Simulation summary

crystal & case & theory & remark & result \\
\hline
initially bare 4H-SiC(11-20) after adsorption of 3.7 HF per nm² & cell area 1.07 nm² & r²SCAN+rVV10 & from a provisional projection & initial-state average ICOHP of the back bonds to Si left unbroken, for surface C that gains 1 added H neighbors -8.53 eV; mean ICOHP of the intact C–Si back bonds after modification, for surface C bonded to 1 added H -7.33 eV \\
S-adsorbed Si(100) (θ = 13.5 S/nm², clean starting surface: p(2×2), buckled dimers) & cell area 1.18 nm² & r²SCAN+rVV10 & a rebuilt layer, which a real surface needn't reach; from a provisional projection & mean ICOHP in the starting surface of the silicon–silicon back bonds that remain intact, surface Si subsequently bonded to 1 added S -5.20 eV; mean ICOHP of the intact Si–Si back bonds after modification, for surface Si bonded to 1 added S -5.26 eV \\